Q: What does r2SCAN on r2SCAN+rVV10 geometries give for a surface O atom (bonded to H and Si, and to Hf of the adsorbate; level with the adsorbate-free surface's top heavy atom) beside the adsorbed product of the step O-H* + Hf(OiPr)4 → O-Hf(OiPr)3* + iPrOH on silanol-terminated SiO2 (α-cristobalite, (101) face) with 4.9 single ≡Si–OH sites per nm² (coverage 0.61 × 10¹⁴ cm⁻²) (remark: the product may have lower forms)?
A: The O Bader charge (ground state) is -1.46 e and the q_Bader(O) with the core hole (hole charge included) is -1.03 e.

Task: estimate the r2SCAN on r2SCAN+rVV10 geometries result for a surface O atom (bonded to H and Al, and to Si of the adsorbate; 0.1 Å below the adsorbate-free surface's top heavy atom) beside intact adsorbed Si2Cl6 on amorphous Al2O3 surface with OH at an areal density of 7.2 nm⁻² (coverage 0.90 × 10¹⁴ cm⁻²) (remark: one small patch, and a learned potential made the glass; the surface is metastable, as it has a lower form; a bond of the surface opens).
Answer: O Bader charge (ground state) -1.50 e and q_Bader(O) with the core hole (hole charge included) -1.11 e

Q: What does r2SCAN on r2SCAN+rVV10 geometries give for a surface O atom (bonded to H and Zr, and to Hf of the adsorbate; 0.4 Å above the adsorbate-free surface's top heavy atom) beside the adsorbed product of the step O-H* + HfCl4 → O-HfCl3* + HCl on hydroxylated monoclinic ZrO2 (-111) facet with 4.5 μ-OH groups per nm² (coverage 0.75 × 10¹⁴ cm⁻²) (remark: the product may have lower forms)?
A: The O Bader charge (ground state) is -1.30 e and the q_Bader(O) with the core hole (hole charge included) is -0.81 e.

Q: What does r2SCAN on r2SCAN+rVV10 geometries give for an O atom (bonded to C; one of 2 alike) of intact adsorbed W(CO)6 on bare RuAl (110) substrate (coverage 1.00 × 10¹⁴ cm⁻²) (remark: at best metastable, as a reacted form is lower; a charge-transfer final state, so the main line may lie higher)?
A: The q_Bader(O) with the core hole (hole charge included) is -0.72 e and the Bader electrons gained by the adsorbate upon core-hole creation (overestimates the charge transfer) is 0.87.

Q: What does r2SCAN give for a N–Sn defect pair (N_O–Sn_Hf) in monoclinic hafnium oxide (defect charge -1, O site with CN = 4, host d(O–Hf) = 2.14–2.25 Å)?
A: The Bader atomic charge at a single O site (distance to defect centre: 3.6 Å) is -1.36 e, the Bader atomic charge at a single O site (distance to defect centre: 4.7 Å) is -1.30 e and the Bader atomic charge at a single O site (distance to defect centre: 5.0 Å) is -1.30 e.

Q: What does r2SCAN give for Na on Zn's site in wurtzite ZnO in P63mc (charge -1, atom: O with 3 Zn at 1.91 to 1.92 Å and 1 Na at 2.18 Å, 2.2 Å from the defect)?
A: The net Bader charge on O in the ground state is -1.29 e and the O Bader charge variation ΔQ with respect to the perfect lattice is -0.02 e.

Task: estimate the r2SCAN result for a Sn–Zn defect pair (Sn_Ga–Zn_Ga) in monoclinic IGZO in P2/m (0 charge state, Ga and Zn arranged in ordered rows).
Answer: Bader atomic charge at a single O site (distance to defect centre: 3.3 Å) -1.29 e, Bader atomic charge at a single O site (distance to defect centre: 3.4 Å) -1.30 e and Zn Bader charge (mean of 2 atoms, 4.3 Å from defect centre) 1.33 e

Task: estimate the r2SCAN on r2SCAN+rVV10 geometries result for an O atom (bonded to C and Si, and to 2 Mo of the surface) of intact adsorbed Si(OEt)4 on clean Mo(110) (coverage 0.89 × 10¹⁴ cm⁻²) (remark: partly dissociated, with a bond stretched by over 18%).
Answer: O Bader charge (ground state) -1.29 e, q_Bader(O) with the core hole (hole charge included) -0.81 e and Bader electrons gained by the adsorbate upon core-hole creation (overestimates the charge transfer) 0.58

Q: What does r2SCAN give for La on Hf's site in HfZrO4 in Pc (polar orthorhombic phase, Hf and Zr in alternate (001) planes, charge -1, atom: O with 2 Zr at 2.11 to 2.24 Å, 1 Hf at 2.15 Å and 1 La at 2.43 Å, 2.4 Å from the defect)?
A: The net Bader charge on O in the ground state is -1.35 e and the O Bader charge variation ΔQ with respect to the perfect lattice is -0.01 e.

Task: estimate the r2SCAN on r2SCAN+rVV10 geometries result for an O atom (bonded to H and P; one of 2 alike) of gaseous butylphosphonic acid (BuPO3H2) (molecule in vacuo).
Answer: O Bader charge (ground state) -1.41 e and q_Bader(O) with the core hole (hole charge included) -0.85 e

Q: What does r2SCAN give for monoclinic gallium oxide in C2/m (β-Ga2O3 type, monoclinic angle 104°, a > c > b)?
A: The Bader charge of O (on the site beside 3 Ga) is -1.30 e, the Bader charge of Ga (on the site beside 4 O) is 1.91 e, the Bader charge of Ga (on the site beside 6 O) is 2.00 e and the Bader charge of O (on the site beside 4 Ga) is -1.31 e.

Task: estimate the r2SCAN result for Bi on Sn's site in rutile SnO2 in P42/mnm (charge +1).
Answer: O Bader charge (mean of 6 atoms, 2.1 Å from defect centre) -1.20 e, Sn Bader charge (mean of 2 atoms, 3.2 Å from defect centre) 2.58 e, O Bader charge (mean of 4 atoms, 3.6 Å from defect centre) -1.28 e and Sn Bader charge (mean of 3 atoms, 3.8 Å from defect centre) 2.58 e

Q: What does r2SCAN give for an O atom (bonded to 3 Hf at 2.11 to 2.25 Å and 2 Ru at 2.22 to 2.42 Å; 1.9 Å into the amorphous HfO2 from the electrode's outer plane) in a stack of Ru(0001)/amorphous HfO2/Ru(0001) stack (remark: one small model of the interface; the stack has a lower, rebuilt form)?
A: The O Bader charge (ground state) is -1.30 e and the occupancy gain of the atom carrying the core hole (states within about ±1 eV of E_F) is -0.01.

Task: estimate the r2SCAN on r2SCAN+rVV10 geometries result for an O atom (bonded to H and C, and to Si of the surface) of intact adsorbed MeOH on clean Si(100)-p(2×2) with buckled dimers (coverage 0.85 × 10¹⁴ cm⁻²).
Answer: O Bader charge (ground state) -1.36 e, q_Bader(O) with the core hole (hole charge included) -0.88 e and Bader electrons gained by the adsorbate upon core-hole creation (overestimates the charge transfer) 0.31

Q: What does r2SCAN give for an O atom (bonded to 2 Si at 1.71 Å and 1 Ti at 2.19 Å; 2.1 Å into the amorphous SiO2 from the electrode's outer plane) in a stack of TiN(001)/a-SiO2/TiN(001) MIM structure with 1.7 added oxygen atoms per nm² (remark: one small model of the interface)?
A: The O Bader charge (ground state) is -1.66 e and the occupancy gain of the atom carrying the core hole (states within about ±1 eV of E_F) is 0.00.

Task: estimate the r2SCAN result for a Te-on-O substitution (Te_O) in cubic indium oxide (in the q = +2 charge state).
Answer: Bader atomic charge at a single O site (distance to defect centre: 2.0 Å) -1.19 e, Bader atomic charge at a single In site (distance to defect centre: 2.6 Å) 1.69 e, In Bader charge (mean of 2 atoms, 2.8 Å from defect centre) 1.81 e, Bader atomic charge at a single O site (distance to defect centre: 3.1 Å) -1.28 e, O Bader charge (mean of 2 atoms, 3.2 Å from defect centre) -1.28 e and Bader charge on a single In atom at 3.3 Å from the defect centre, the lower of 2 distinct values there 1.85 e